Computed values

Formula	Symmetry	Case	Method	Remark	Result
Y-Cu-Zn compound YCu3Zn2	Cmmm	-	r2SCAN	-	hyperbolic window width 0.00 eV; mean ε2 over 800–2500 nm (interband only, no Drude term) 37
SrCoGe2	Cmcm	-	r2SCAN	-	cell volume per atom 19.7 Å^3/atom
Mg2In3VS8 (magnesium indium vanadium sulfide)	R-3m	-	r2SCAN	-	conduction-band effective mass parallel to the ab plane 9.5 mₑ; conduction-band effective mass along c 3.2 mₑ
Zr2Ni2InSb (zirconium nickel indium antimonide)	I-42d	-	r2SCAN	-	Ni–Sb nearest-neighbor distance 2.61 Å; Zr–Ni nearest-neighbor distance 2.64 Å; Ni–In nearest-neighbor distance 2.68 Å
Ca-Ir-Ga-Sn compound Ca2Ir2Ga3Sn	Cm	193Ir Mössbauer effect	r2SCAN	-	average isomer shift relative to Ir metal 0.56 mm/s
HfTaFe	I4mm	-	r2SCAN	-	unscreened Drude plasma energy 4.77 eV; minimum unscreened plasma energy over polarizations 4.32 eV; first (lowest) plasmon energy 19.98 eV; total solar absorptance of an opaque surface 41 %; VLT (10 nm film) 18 %; hyperbolic window width 0.00 eV
Rh-Ta-Al compound Rh2TaAl	P4/mmm	-	r2SCAN	-	shear modulus 118 GPa; E 304 GPa; Poisson ratio 0.29; calculated density 11.9 g/cm^3; bulk modulus −V(∂P/∂V) 237 GPa; Ranganathan–Ostoja-Starzewski anisotropy index 0.19
RbHSO4	P21/c	-	r2SCAN	-	r2SCAN E_g w/o SOC 6.28 eV
Cs3KHg2F8 (cesium potassium mercury fluoride)	P-3m1	-	HSE06	-	calculated electronic band gap 4.78 eV
SrAs2O4	C2/m	-	r2SCAN+rVV10	-	per-atom electron population of the occupied As(4s) states 1.4; As 4s-band center vs. VBM (occupied states) -6.99 eV; per-atom electron population of the occupied As(4p) states 1.7; As 4p-band center vs. VBM (occupied states) -3.51 eV; per-atom electron population of the occupied O(2p) states 5.0; O 2p-band center vs. VBM (occupied states) -2.77 eV
A15 Mo3Sn	-	-	r2SCAN	-	cell volume per atom 16.5 Å^3/atom
NiAuO2 (nickel gold oxide)	R-3m	-	r2SCAN+U	metallic, and in good metals electrons carry most of the heat	K/μ 3.38; longitudinal elastic wave velocity (v_l) 4.79 km/s; transverse elastic wave velocity v_t 2.21 km/s; Debye-averaged speed of sound 2.49 km/s; Debye temperature (Θ_D) 328 K; minimum lattice thermal conductivity 1.0 W m-1 K-1
Ti3Ge (titanium germanide)	Cmcm	-	r2SCAN	-	per-atom electron population of the occupied Ti(3d) states 3.0; barycentre of the filled part of the Ti 3d band referenced to the Fermi energy -1.38 eV; per-atom electron population of the occupied Ge(4s) states 1.4; barycentre of the filled part of the Ge 4s band referenced to the Fermi energy -9.35 eV; per-atom electron population of the occupied Ge(4p) states 3.3; barycentre of the filled part of the Ge 4p band referenced to the Fermi energy -3.32 eV
K2CeMnO4 (potassium cerium manganese oxide)	P2/m	-	r2SCAN+U	-	per-atom electron population of the occupied K(3p) states 5.9; K 3p-band center vs. VBM (occupied states) -13.49 eV; per-atom electron population of the occupied Ce(5d) states 1.5; Ce 5d-band center vs. VBM (occupied states) -3.39 eV; per-atom electron population of the occupied Ce(4f) states 0.9; Ce 4f-band center vs. VBM (occupied states) -1.86 eV
Ba3(PO4)2	R-3m	-	r2SCAN	-	effective mass of electrons 1.30 mₑ
V-W-Mo compound VW4Mo	P-3m1	-	r2SCAN	-	V 3d PDOS at E_F (states/eV/V atom) 0.47; W 5d PDOS at E_F (states/eV/W atom) 0.26; Mo 4d PDOS at E_F (states/eV/Mo atom) 0.29
SrGdCuTe3 (strontium gadolinium copper telluride)	Cmcm	-	r2SCAN+rVV10 shifted to the HSE06 gap	-	calculated absorption onset energy minus bandgap 0.42 eV; direct absorption edge (α = 10 μm⁻¹) 2.57 eV; direct absorption coefficient at 589 nm 3.7 per μm; ideal solar cell efficiency for a 0.5 μm thick absorber with direct absorption only 19.4 %
Ca-La-Ni-Ga compound Ca2LaNi4Ga2	C2/m	-	r2SCAN	-	450 nm reflectance 54 %; 550 nm reflectance 55 %; 633 nm reflectance 56 %; 650 nm reflectance 57 %
rock-salt LuBi	Fm-3m	-	r2SCAN+rVV10	-	interband contribution to ε_2 at 3 eV 14; interband contribution to ε_2 at 5 eV 10
Ti3RhC	Cmcm	-	r2SCAN	-	Bader partial charge averaged over Ti sites 1.37 e; Bader partial charge averaged over Rh sites -1.99 e; Bader partial charge averaged over C sites -2.11 e
NpZn3As3 (neptunium zinc arsenide)	R-3	-	HSE06	-	calculated minimum vertical gap between the valence and conduction bands 1.21 eV
Ce2AlTaN5 (cerium aluminum tantalum nitride)	Cmc21	-	r2SCAN	-	largest sphere-integrated spin magnetisation 0.40 μ_B; mean spin-splitting energy over the uppermost 1 eV of the occupied bands 0.003 eV; average spin splitting within 1 eV above the conduction band minimum 0.005 eV; relative energy of the lowest-lying non-altermagnetic spin structure (lowest altermagnet taken as zero) -2.7 meV per magnetic atom
NbSeS	R3m	-	r2SCAN+rVV10	-	magnetic moment 0.00 Bohr magnetons per atom
Mg4ZnSe5 (magnesium zinc selenide)	R3m	-	r2SCAN+rVV10	-	Bader partial charge averaged over Mg sites 1.65 e; Bader partial charge averaged over Zn sites 0.84 e; Bader partial charge averaged over Se sites -1.49 e